DFT results

Calculations on Zr4SiC2 (Cmcm, #63) with PET-MAD-S 1.6 (machine-learned potential) yield a ΔE_f of -1.0 eV per atom.
Calculations on a sheet of AlOCl (Pca21, #29) (1 ML) with DFT-LDA (remark: doubtful: it includes the strain energy of another functional's geometry) yield a ΔE_f of -2.6 eV per atom.
Calculations on La5TlSeS3 (Cm, #8) with GGA-PBEsol yield a ΔE_f of -1.8 eV per atom.
With vdW-DF2, we obtain for Nb2Co3Cu (Ama2, #40) (remark: doubtful: it includes the strain energy of another functional's geometry) a ΔE_f of 0.0 eV per atom.
Calculations on Cd2Zn6SeS5Te2 (Cm, #8) with HSE yield a ΔE_f of -0.8 eV per atom.
With SevenNet-0+D3(BJ) (machine-learned potential), we obtain for H2MgHgO2F2 (Pm, #6) a ΔE_f of -1.8 eV per atom.
Calculations on VTe3 (P21/m, #11) with vdW-DF-C09 (remark: doubtful: it includes the strain energy of another functional's geometry) yield a ΔE_f of -0.2 eV per atom.
With MS1, we obtain for orthorhombic CaZrO3 (remark: doubtful: it includes the strain energy of another functional's geometry) a ΔE_f of -3.5 eV per atom. Experimentally, it has a formation enthalpy of -1766.9 kJ/mol (298 K).